Computed values

Task: estimate the r2SCAN result for AlP (F-43m) with Ge on 3.12% of the P sites (7.6×10²⁰ cm⁻³) (periodic array of neutral dopants, at the undoped r2SCAN lattice, site symmetry -43m) (remark: not checked against measurements; another form is close in energy, and other methods may prefer it).
Answer: calculated band gap change due to dopant-induced lattice strain alone 0.010 eV

Q: What does r2SCAN give for Zn-doped GaSb (F-43m, 6.25% of Ga sites substituted, 1.1×10²¹ cm⁻³) (periodic array of neutral dopants, at the undoped r2SCAN+rVV10 lattice) (remark: not checked against measurements)?
A: The calculated band gap change due to dopant-induced lattice strain alone is 0.028 eV.

Q: What does r2SCAN give for Fd-3m Si_(1−x)Cd_x with x = 0.781% (3.9×10²⁰ substitutional Cd atoms per cm³) (periodic array of neutral dopants, at the undoped r2SCAN lattice) (remark: not checked against measurements)?
A: The calculated band gap change due to dopant-induced lattice strain alone is 0.006 eV.